Calculated properties

AgZr4N2(130) surface [#63]
functional: r²SCAN
E_vac − EF: 3.62 eV

FeCuAl [P4/nmm], (103) surface
functional: r²SCAN
E_vac − EF: 4.75 eV

TaTc [Pm-3m], (100) surface
functional: r²SCAN
E_vac − EF: 3.12 eV

Be3Rh4Si(112) surface [#139]
functional: r²SCAN
E_vac − EF: 4.52 eV

MoSi2-type Ti2Zn [I4/mmm], (101) surface
functional: r²SCAN
E_vac − EF: 3.43 eV

InAuCa(210) surface [#62]
functional: r2SCAN+rVV10
E_vac − EF: 3.53 eV

TiTaTc2 [Fm-3m], (110) surface
functional: r²SCAN
E_vac − EF: 4.55 eV

PdAu6 [R-3m], (0001) surface
functional: GGA-PBEsol
E_vac − EF: 4.97 eV

Ca3Pt2Si2 [Pbcm], (111) surface
functional: r²SCAN
E_vac − EF: 2.73 eV

HfCu2P2 [P-3m1], (10-11) surface
functional: r²SCAN
E_vac − EF: 4.19 eV

Ni2Se [Cmcm], (010) surface
functional: r²SCAN
E_vac − EF: 4.83 eV

Ta4ScC4(310) surface [#87]
functional: r²SCAN
E_vac − EF: 3.61 eV